We ran one-shot HSE06 on r2SCAN+rVV10 orbitals and geometries on an isolated slab with 3 metal-atom layers built from bulk P21/c Hf0.5Zr0.5O2 in the (101) orientation (bare, with alternating planes of hafnium and zirconium) (remark: not checked against measurements; the film left that phase as it relaxed, and what it became depends on the search; the k-mesh can miss a band edge) and found that its ionization energy (IE) on the side with the higher vacuum energy is 8.90 eV, its lower of the two faces' vacuum levels minus the valence band edge energy is 8.84 eV, its electron affinity referenced to the higher of the slab's two vacuum levels is 3.28 eV, its E_vac − E_CBM on the side where the vacuum level is lower is 3.21 eV and its computed bandgap (counting any surface states) is 5.63 eV.
We ran one-shot HSE06 on r2SCAN+rVV10 orbitals and geometries on a free-standing (001) film of 6 cation layers cut from tetragonal (P42/nmc) ZrO2 (indexed on a 3.6 × 3.6 × 5.2 Å cell, with 2 HCl taken up on each face per 26 Å² cell) (remark: this method missed its lab check; sensitive to the arrangement of H; the k-mesh can miss a band edge) and found that its ionization energy from the bulk VBM averaged over both surfaces is 9.95 eV.